Calculated properties

the gas-phase reaction NiMe2(tmeda) → NiMe2 + tmeda (tmeda: tetramethylethylenediamine) was studied in a collision-limit estimate on ωB97M(2)//PBE0-D3(BJ) (remark: not checked against measurements; far from the other functionals; a ground state's spin is unsure), where its upper bound on log10(k∞/s⁻¹) at 200 °C equals -10.0, its upper bound on log10(k∞/s⁻¹) at 300 °C equals -4.6 and its upper bound on log10(k∞/s⁻¹) at 400 °C equals -0.9.
the gas-phase reaction GeMe3(nPr) → GeMe3 + nPr was studied in a collision-limit estimate on ωB97M(2)//PBE0-D3(BJ) (remark: not checked against measurements), where its upper bound on log10(k∞/s⁻¹) at 200 °C equals -16.6, its upper bound on log10(k∞/s⁻¹) at 300 °C equals -10.2 and its upper bound on log10(k∞/s⁻¹) at 400 °C equals -5.8.